First-principles data

## BaIrRh2In4 [No. 166], under biaxial strain of +4.5% in the (11-20) plane
PET-OMAD-S (machine-learned potential) results
mean atomic volume: 23.3 Å3/atom

## PtAu5 [P-62m], -2% uniaxial strain along [1-100]
PET-MAD-S 1.6 (machine-learned potential) results
mean atomic volume: 17.3 Å3/atom

## Bi2SbGaS6 [No. 160], pressure: 3 GPa
r2SCAN+D3(BJ) results
reciprocal of the direction-averaged inverse hole effective mass: 0.399 m0

## C5H8NO3PSe [No. 14]
PBEsol+D3 results
remark: doubtful: it includes the strain energy of another functional's geometry
formation energy: -0.57 eV per atom

## ordered Mg0.25Cd0.25Zn0.5Se [No. 119]
TASK results
calculated band-gap energy: 0.35 eV

## Bi [No. 194]
DFT-PBEsol results
crystallographic density Dx: 11.56 g/cm^3
mean nearest-neighbour (NN) spacing: 3.469 Å
lattice parameter along the a axis: 3.469 Å
c: 5.758 Å
shortest Bi nearest-neighbor distance: 3.469 Å
lab value: Bi (rhombohedral, R-3m): density = 9.8 g/cm³ (298 K)

## MnCoPd2 [No. 12], same cell size and shape as MnCoNi2
DFT-r2SCAN results
net magnetization: 1.47 μB per atom

## Sn3Pb3C4Ge2 [No. 25]
BEEF-vdW results
mean density of states in a window of roughly ±0.4 eV centred on EF: 0.189 states/eV per atom

## Na4SO5 [No. 79]
HSE06+BSE results
binding energy of the lowest zero-momentum exciton: 2.173 eV

## CdBiAsO5 [No. 2]
SCAN+rVV10 results
remark: doubtful: it includes the strain energy of another functional's geometry
formation energy: -1.44 eV per atom

## MnTiF6 [No. 148]
SCAN results
net magnetization: 0.62 μB per atom

## KAgRuCl6 [P312]
DFT-HSE06 results
remark: doubtful: the run may have ended in a false, metastable or unconverged electronic or spin state
calculated band-gap energy: 0.00 eV